Simulation summary

compound; space group; system; functional; remark; net moment [μB/atom]
cubic Fe3Ni; Pm-3m, no. 221; constrained to the Fe3Pd lattice; PBE; -; 2.18
tetragonal PbCaVO4; I4mm, no. 107; -; revTPSS; -; 0.14
FePS3; C2/m; +2.4% biaxial strain in the (001) plane, other dimensions held; r2SCAN; not the ground state; 0.00
orthorhombic CsMnVF6; Imma, no. 74; -; PBE+U; -; 0.00
orthorhombic CaNi4O6; Cmcm, no. 63; -; PBE+U; -; 0.55
hexagonal YFe2B; P6_222, no. 180; -; PBE; -; 0.82
MoCo2; Fd-3m; -; LAK; -; 1.46
hexagonal CrPI; P-6m2, no. 187; -; r2SCAN+rVV10; -; 1.00
tetragonal SmNiFeIn2; I-4m2, no. 119; -; PBEsol; -; 1.62
hexagonal Cs3Ni2ZnF9; P6_3/mmc, no. 194; -; PBE+U; -; 0.27
monoclinic SnReSe4; P2/m, no. 10; -; LDA (VWN); doubtful; 0.07
manganous chloride (MnCl2); -; two-dimensional (2D) nanosheet; HSE03; not the ground state; 1.67